Calculated properties

| formula | space group | system | method | remark | result | experiment |
|---|---|---|---|---|---|---|
| Cs2KI3(10-10) surface | P-3m1, no. 164 | 13.6 Å thin film | DFT-LDA | - | calculated direct gap E_g,dir 3.083 eV | - |
| GdCo2B2C | I4/mmm, no. 139 | - | DFT (PBEsol) | - | cell parameter a 3.523 Å; unit-cell edge length c 10.18 Å; D_calc 8.118 g/cm3; mean nearest-neighbour (NN) spacing 1.850 Å; separation of the closest pair of atoms 1.507 Å | a = 3.548 Å (LuNi2B2C type) |
| La3FeGa3Ge2(10-10) surface | P-62m, no. 189 | 18.5 Å thin film | hybrid DFT (HSE06) | doubtful: it includes the strain energy of another functional's geometry | surface energy γ 0.89 J/m^2 | - |
| Hg2ZnSTe2(11-20) surface | P3m1, no. 156 | 6.5 Å thin film | HSEsol | - | calculated bandgap 1.70 eV | - |
| Zr3Ti2Sb3 | P6_3/mcm, no. 193 | Nb at the Ti position (Nb(Ti)), substituted fraction x = 1/8 | r2SCAN+rVV10 | - | energy of substitution 0.49 eV | - |
| Ni5SnSe2 | I4/mmm, no. 139 | two-dimensional structure, N = 2 layers | r2SCAN+rVV10 | doubtful | average layer spacing d_avg 9.075 Å | - |
| InGa7Te2Se6 | P1, no. 1 | Sb at the Te position (Sb(Te)) (next to 1 Ga and 2 In), substituted fraction x = 1/4 | PET-OMAD-S+D3(BJ) (machine-learned potential) | - | energy of substitution 1.00 eV | - |
| HgSnS | P3m1 | (11-20) surface, 7.9 Å film | hybrid DFT (HSE06) | - | calculated direct gap E_g,dir 1.747 eV | - |
| Hf3Ge2 | P4/mbm, no. 127 | Mn at the Ge position (Mn(Ge)), substituted fraction x = 1/12 | HISS | - | DOS near E_F (about ±0.4 eV) 0.463 states/eV per atom; spin polarisation of the electronic states near the Fermi level 8.23 %; largest local spin magnetic moment μ_spin 4.063 Bohr magnetons | - |
| CoTi2Si2 | P4/mbm, no. 127 | - | PET-OMat-S (machine-learned potential) | without LO-TO splitting | ω_max(Γ) 465 cm^-1 | - |
| CsTl2NbTe4 | I-42m | (100) surface, 12.3 Å film | MACE-MPA-0 (machine-learned potential) | - | surface energy γ 0.11 J/m^2 | - |
| rutile HfO2 | P42/mnm | (001) surface, 6.4 Å film | DFT (r2SCAN) | - | surface energy γ 1.85 J/m^2 | - |
| VPt12Au3 | P4/mmm | neutral Pt vacancy (site 2 of 5), 32-atom cell | hybrid DFT (HSE06) | - | DOS near E_F (about ±0.4 eV) 0.729 states/eV per atom | - |
| Fe5Ga | Cmmm | (100) surface, 7.8 Å film | HSE12 | - | calculated bandgap 0.00 eV | - |
| Mg2AgAuIn2Te6 | P1 | - | r2SCAN+D4 | doubtful: it includes the strain energy of another functional's geometry | excess enthalpy over a mechanical mixture of Cm MgAgInTe3 and Cm MgAuInTe3 0.869 meV/atom | - |
| BeAg2SiTe2Se2 | C2, no. 5 | - | DFT (PBEsol) | - | Poisson's ratio (Voigt–Reuss–Hill average) 0.352; speed of sound (longitudinal, polycrystalline) 3.804 km s⁻¹; shear sound speed (polycrystalline) 1.820 km s⁻¹; Θ_D (elastic) 210.1 K | - |